Ca$_{3}$CoO$_{4}$F (space group I4/mcm)
functional: PBE+U
net magnetic moment μ: 0.00 μ_B/atom

MgInGaO4 (space group Imma)
functional: DFT (PBEsol)
ε$_{s}$: 10.4